Computed values

Formula & Symmetry & Case & Functional & Remark & Result \\
\hline
bare W(110) & - & reaction [C4H12NSi]* + Zr(NMe2)4 → NMe2* + [C4H12NSi]Zr(NMe2)3* (Zr(NMe2)4 = tetrakis(dimethylamido)zirconium) at a full inhibitor layer of bis(dimethylamino)dimethylsilane (bound by SiMe2(NMe2)2 → SiC4H12N* + C2H6N*; 1.3 per nm²), 1.48 nm² cell, gas at 10 Pa & transition-state theory on optB88-vdW//r2SCAN+rVV10 & not checked against measurements; from a constrained structure, not a true saddle; with estimated vibrations & log10(k/s⁻¹) from the adsorbed state at 250 °C -20.6 \\
the gas-phase dissociative ionization e⁻ + Ga(O2CH) → Ga⁺ + O2CH + 2 e⁻ & - & - & CCSD(T)//ωB97X-D3(BJ) & not checked against measurements & thermochemical threshold at 0 K 10.87 eV \\
bare Cu(100) & - & ordered monolayer of the sulfonic acid C12H26O3S (R-SO3H → RSO3* + ½ H2, R = dodecyl), 3.94 molecules per nm², 1 per cell & rev-vdW-DF2 & this kind of calculation missed its lab check & monolayer height, measured from the uncoated surface's highest atom to the molecules' highest atom with H omitted 14.0 Å \\
NbAl₃ & I4/mmm & H at a vacancy trap on the Al sublattice, energetically preferred Al site, H adjacent to 2 Nb and 2 Al, includes forming the vacancy, H₂ gas as the hydrogen source, removed atom going to pure aluminum & r2SCAN & not checked against measurements; it has a very soft mode at the vacancy, so its vibrations are rough & heat of solution with zero-point correction 2.07 eV \\
(101) face of alpha-cristobalite SiO₂ carrying 4.9 hydroxyls per square nanometre as single silanols & - & Si atom (in C2H8NSi; bonded to 2 H and N, and to O of the surface) of the adsorbed product of the step O-SiH2(NEt2)* → O-SiH2(NHEt)* + CH2=CH2 (earlier: SiH2(NEt2)2 binds at O-H and loses NEt2 as HNEt2), surface concentration Γ = 0.61 nm⁻² & PBEsol ΔSCF on r2SCAN+rVV10 geometries & its lab check passed, but had no case like this; the product may have lower forms & Si 2p3/2 binding energy (referenced to the vacuum level of the adsorbate-free surface, calibrated to one measured line) 107.38 eV; ΔE_B(Si 2p3/2) relative to the substrate line -1.02 eV \\
wurtzite GaN doped with 4.17% Dy on the cation sites & - & 0 GPa, Ga₄₆Dy₂N₄₈ quasirandom supercell, single configuration, one polar domain & r2SCAN+rVV10 & not checked against measurements & C11 342 GPa; C12 135 GPa; C13 105 GPa; C33 369 GPa; C44 90 GPa \\
the aqueous cleavage of the Si-Si bond of Si(SiH3)2(OH)-SiH3 (a cluster model of silicon) by water (helped by F⁻) & - & 3 further explicit waters, etchant at 1 mol/L, direct path with no adduct & ωB97M-V/SMD//B3LYP-D4 & this method missed its lab check & electronic energy of the reactant complex relative to the isolated reactants -48.3 kJ mol⁻¹; electronic energy of the first transition state relative to the separated reactants (Si-O forms, Si-Si breaks and H transfer) 26.5 kJ/mol; electronic energy of the intermediate (bond cleaved, new group on the center) relative to the separated reactants 6.3 kJ mol⁻¹; E_el(TS2, H transfer) − E_el(separated reactants) 22.0 kJ mol⁻¹; electronic energy change from the isolated reactants to the product complex -124.0 kJ mol⁻¹ \\
melt-quenched amorphous InGaZnO₄ (quench rate 3 K/ps) & - & O atom (bonded to 1 In, 1 Ga and 2 Zn at 1.94 to 2.15 Å), quenched structure 3, no defects & HSE06 on r2SCAN geometries & such values missed their lab check; a learned potential made the glass & ¹⁷O QCC (C_Q) 2.93 MHz \\
aqueous-phase HF attack on a Ge(GeH₃)₂(OH)–H cluster representing germanium with cleavage of the Ge–H bond & - & 3 more waters included explicitly, 1 mol dm⁻³ etchant, proceeds directly with no adduct & r2SCAN-D4/SMD//B3LYP-D4 & this method missed its lab check; ωB97M-V's barriers for Ge and SiGe are far above those from measured etch rates & Δ‡G at 25 °C (greatest increase from the reactants or any preceding local minimum) 102.8 kJ mol⁻¹; log₁₀(k_TST/s⁻¹) per bond (25 °C, [etchant] = 1 M) -5.2 \\
Pca2_1 HfO₂ (111) slab in vacuum (5 cation layers) & - & polar axis [001], H₂O-covered surfaces (3 H₂O/45 Å² each) & LDA on r2SCAN+rVV10 geometries & not checked against measurements & bulk energy difference ΔE, parent phase minus monoclinic (P21/c) phase 48.6 meV per cation \\
rutile SnO₂ & P4₂/mnm & Si substituting for Sn, lowest-energy configuration for each charge state & HSEsol & the supercell may bias an open shell's anisotropy; not checked against measurements & strain derivative of the defect formation energy, dE_f/dε, for biaxial tension in the (001) plane, q = +1, E_F at the VBM 145 meV/%; formation energy strain slope, uniaxial tension ∥ [100], q = +1, E_F − E_VBM = 0 29 meV/% \\
O vacancy in the near-interface region of SiO₂ on strained Si₀.₇₅Ge₀.₂₅(001) (matched to Si) & - & within amorphous SiO₂ at 3.0 Å from interface 2, bonded neighbors of site: 2 Si, E_F − E_V(Si₀.₇₅Ge₀.₂₅) = 0, vs. molecular O₂ & r2SCAN & one site in one model; not checked against measurements & ΔH_f (q = 0) 6.23 eV \\
BuSH adsorbed on bare Mo(110) & - & coverage 0.89 per nm², intact & r2SCAN+rVV10 & at best metastable, as a reacted form is lower in r2SCAN+rVV10 & adsorbate net charge from Bader analysis -0.24 e; adsorbate-induced work-function shift, Δφ -0.96 eV \\
Ge(001) surface with a 2×1 surface unit cell and H termination & - & reaction H* + H* → H2(g) (recombinative desorption) at the two atoms of one dimer (Ge-H and Ge-H), 2.56 nm² slab cell & RPBE//r2SCAN+rVV10 & r2SCAN+rVV10 missed its lab check on barriers & ΔE‡ 1.91 eV; E_b,rev referenced to the adsorbed products 1.03 eV \\
native-oxide model for ruthenium consisting of a disordered RuO₂ layer on Ru(0001) with 3.8 OH per square nanometre & - & reaction MoOF4 → MoOF3* + F*, lateral cell area: 1.57 nm² & rev-vdW-DF2//r2SCAN+rVV10 & not checked against measurements; its electronic state is in doubt; one patch of a glass that a learned potential made & reaction energy before product desorption, relative to the separated reactants -0.82 eV \\
porous low-k organosilicate glass (SiCOH) with two methyl groups per three Si atoms (simulated as Si₂₇C₁₈O₄₅H₅₄) & - & reaction Si-O + HCl → Si-Cl + H-O of one molecule with one Si-O bond, one site picked for a low-lying TS, d(Si–O) = 1.64 Å, ∠Si–O–Si = 133°, attacked Si bound to 3 O + 1 C, leaving O to 2 Si & transition-state theory on r2SCAN+rVV10 & not checked against measurements; the glass is a bond-switching model; rough, as the saddle's unstable mode wasn't resolved; a higher saddle may lie on the way; no tunnelling or back reaction & log10 of the pre-exponential factor in s⁻¹ at 25 °C, including the zero-point contribution 10.6; log₁₀ k (k in s⁻¹, from the reactant complex, 400 °C) 1.5; log10 of the reaction rate per bond in s⁻¹ at 400 °C, in equilibrium with the gas at 1 bar -2.2; log10 of the pre-exponential factor in s⁻¹ at 400 °C, including the zero-point contribution 11.0; log₁₀ k (k in s⁻¹, from the reactant complex, 900 °C) 5.7; log10 of the reaction rate per bond in s⁻¹ at 900 °C, in equilibrium with the gas at 1 bar 0.9 \\
gas-phase dissociation InBr3(NHMe2)⁻ → InBr3⁻ + HNMe2 & - & - & ωB97M-V//ωB97X-D3(BJ) & not checked against measurements & dissociation energy D_0 0.52 eV \\
amorphous In-Ga-Zn oxide (In:Ga:Zn = 5:1:6) & - & O atom (bonded to 1 Ga and 3 Zn; 2.75 Å from the defect) at an O vacancy holding one H (charge +1; as H on metal; the missing O was bonded to 1 In, 1 Ga and 1 Zn; nearest metals Ga at 1.8 Å, In at 2.0 Å, Zn at 2.8 Å, In at 3.4 Å and Zn at 3.7 Å) & HSE06 on r2SCAN geometries & such values missed their lab check; a learned potential made the glass & ¹⁷O QCC (C_Q) 4.30 MHz \\
Rh & Fm3̄m & step-edge kink (close-packed B step with triangular microfacets) on the (111) facet, calculated on vicinal (9 11 5) with 7.7 Å wide terraces and a kink–kink distance of 6.7 Å, no reconstruction & r2SCAN+rVV10 on rescaled PBEsol geometries & this method missed its lab check; run without spin, though a magnetic state lies lower & kink energy 283 meV; average thermal kink spacing estimated at 25 °C for non-interacting kinks 8200 nm; average thermal kink spacing estimated at 200 °C for non-interacting kinks 140 nm; average thermal kink spacing estimated at 400 °C for non-interacting kinks 18 nm \\
reaction H2* → 2 H* on Al-terminated γ-TiAl(110) & - & - & rev-vdW-DF2 & a lower path, on which other bonds change too, may exist & H–H distance at the transition state (breaking bond) 0.99 Å; imaginary frequency of the transition state (magnitude, rigid slab) 870 cm^-1; transition-state net Bader charge of the adsorbate -0.59 e; E_ZPE(TS) − E_ZPE(IS) -0.04 eV \\
CH₃Cl* → CH₃* + Cl* on Al/Rh-terminated RhAl(110) & - & - & RPBE//rev-vdW-DF2 & - & E_TS − E_IS, with the adsorbed reactant as initial state 0.79 eV; saddle-point energy with respect to the gaseous reactant 0.88 eV \\
V⁺ + F⁻ ion-pair channel in gas-phase electron–VF collisions & - & - & r2SCAN-D4//ωB97X-D3(BJ) & not checked against measurements & thermochemical threshold at 0 K 9.32 eV \\
aluminum and tantalum co-doped tetragonal-phase ZrO₂ (P42/nmc), at 6.25% and 6.25% of cation sites, respectively & - & in-plane cell vectors of the polar phase's (001) plane scaled by -2% biaxial strain, own orientation of lowest energy, one special quasi-random Zr₂₈Al₂Ta₂O₆₄ cell & r2SCAN+rVV10 & the tetragonal cell is distorted, and is tetragonal only on average & average Z*_Born(Al) 3.26 e; average Z*_Born(Zr) 5.41 e; average Z*_Born(Ta) 6.34 e; average Z*_Born(O) -2.67 e \\
Ru(OH)_ads on ruthenium (101̄5) & - & - & rev-vdW-DF2 & this method missed its lab check & formation energy E_f with respect to solid ruthenium and gaseous H₂O and H₂ -0.52 eV \\
the gas-phase dissociation MoOCl3⁺ → MoOCl2 + Cl⁺ & - & - & ωB97M-V//ωB97X-D3(BJ) & not checked against measurements & dissociation energy D_0 7.36 eV \\
the gas-phase dissociative electron attachment e⁻ + GaMe2(OiPr) → GaMe2⁻ + OiPr & - & - & B2GP-PLYP-D3(BJ)//ωB97X-D3(BJ) & not checked against measurements & thermochemical threshold at 0 K 3.30 eV \\
gaseous Ru(CO)3(PH3)⁺ & - & doublet, cation of: tricarbonyl(phosphine)ruthenium & ωB97X-D3(BJ) & - & shortest Ru–C bond length (central atom to ligand) 1.968 Å; largest Ru–C separation between centre and ligand 1.981 Å; ruthenium–phosphorus distance 2.380 Å; narrowest C–Ru–C angle 91 degrees; largest C–Ru–C bond angle 179 degrees; smallest carbon–ruthenium–phosphorus angle 89 degrees \\
GaN & - & Nb substituting for Ga, defects of charge +2 at 1 × 10²⁰ cm⁻³, no scattering by free electrons or holes & r2SCAN + T-matrix and Boltzmann transport & this method missed its lab check on dopants that give free carriers; the defect's scattering is probably a little low & mean defect scattering rate of 1 THz phonons 0.056 ns⁻¹; mean defect scattering rate of 1.5 THz phonons 0.29 ns⁻¹; mean defect scattering rate of 2 THz phonons 0.90 ns⁻¹; mean defect scattering rate of 3 THz phonons 4.7 ns⁻¹; mean defect scattering rate of 4 THz phonons 25 ns⁻¹; mean defect scattering rate of 6 THz phonons 31 ns⁻¹ \\
dissociative attachment process e + SiF(NH₂) → F⁻ + Si(NH₂) in the gas phase & - & - & ωB97M-V//ωB97X-D3(BJ) & not checked against measurements & thermochemical threshold at 0 K 3.06 eV \\
vapor-phase elimination of atomic Cl from SiCl₃(NH₃) to give SiCl₂(NH₃) & - & - & CCSD(T)//ωB97X-D3(BJ) & not checked against measurements & dissociation energy at 0 K 2.20 eV \\
Ni & Fm3̄m & pure shear stress on the (111) plane in the [112̄] direction & r2SCAN & not checked against measurements & engineering shear strain at peak shear stress 14 % \\
SiH₂Cl₂ on Si-terminated Mo₅Si₃(110) & - & - & detailed balance with unit sticking on RPBE//rev-vdW-DF2 & the same calculation in rev-vdW-DF2 missed its lab check on binding energies & common logarithm of the desorption rate coefficient k_des in s⁻¹ at 200 °C 12.0; common logarithm of the desorption rate coefficient k_des in s⁻¹ at 300 °C 12.8; common logarithm of the desorption rate coefficient k_des in s⁻¹ at 400 °C 13.3 \\